Calculated properties

Compound; Symmetry; Case; Theory; Remark; Result
Ba2La2O2SeS2; C2/m; -; TM; -; computed band-gap energy 2.17 eV
monoclinic Al2 O4 Sr1; C2; -; DFT (r2SCAN); -; "shortest Sr–neighbor distance in the first coordination shell 2.506 angstrom; longest Sr–neighbour distance in the first coordination sphere 2.695 angstrom"
rhombohedral Lu6 S12 Te1; R-3; on the lattice of Sc6TeS12; PET-OMat-S (machine-learned potential); without LO-TO splitting; highest Γ-point phonon frequency 358 cm^-1
monoclinic Au2 Ga2 Se3 Te1; C2; -; SCAN0; -; computed lowest direct band-gap energy E_dir 1.473 eV
tetragonal Ag2 Hg1 S4 Si1; I-42m; -; hybrid DFT (HSE06); -; "computed lowest direct band-gap energy E_dir 1.745 eV; direction-averaged hole mass mh (harmonic mean) 1.070 m0"
TaMoGe2Si2; C2/m; -; optB88-vdW; -; density of states within about 0.2 eV of the Fermi energy 0.294 states/eV per atom
monoclinic Al1 As5 Ga1 In3; Cm; -; MACE-MPA-0 (machine-learned potential); -; "arithmetic mean of the Voigt and Reuss shear moduli 24.52 GPa; polycrystalline Young's modulus (Hill) 64.44 GPa; Poisson's ratio νH in the Hill approximation 0.314; HV (empirical estimate) 3.702 GPa; longitudinal sound speed in the polycrystalline material 4.256 km s⁻¹; polycrystalline transverse sound velocity 2.216 km s⁻¹"
La2Sr2S3OCl2; Pm; -; hybrid DFT (HSE06); doubtful; direction-averaged hole mass mh (harmonic mean) 2.718 m0
LaPt4Ag; P-6m2; -; SG4; -; formation energy per atom -0.59 eV per atom
hexagonal O1 Sr1 Te1 Zn1; P63mc; -0.75% biaxial strain in the (10-10) plane; r²SCANh; -; computed band-gap energy 3.06 eV
rhombohedral Na1 Sc1 Te2; R3m; -; SevenNet-0 (machine-learned potential); -; bulk modulus B 26 GPa
orthorhombic ordered Mg0.25Zn0.75O; Cmmm; -2.4% uniaxial strain along [100]; PET-MAD-S 1.6 (machine-learned potential); -; "strain energy 4.145 meV/atom; stress along the uniaxial loading direction (positive for tension) -5.902 GPa"
tetragonal Ba4 Ge1 P1; P4/mmm; -; MACE-MPA-0 (machine-learned potential); -; "elastic stiffness coefficient c44 6.02 GPa; Poisson's ratio νH in the Hill approximation 0.344; longitudinal sound speed in the polycrystalline material 3.027 km s⁻¹; polycrystalline transverse sound velocity 1.478 km s⁻¹; Debye temperature ΘD from the average sound velocity 144.5 K"
Cu6MgAl; Fm-3m; -; HISS+SOC; -; density of states within about 0.2 eV of the Fermi energy 0.227 states/eV per atom
rhombohedral ordered Si0.5Sn0.5; R-3m; -; PET-OMat-S (machine-learned potential); -; frequency of the lowest Γ-point optical mode (negative values denote imaginary frequencies) -29.80 cm^-1
InGaB2As4; Amm2; -; HISS; -; computed band-gap energy 1.01 eV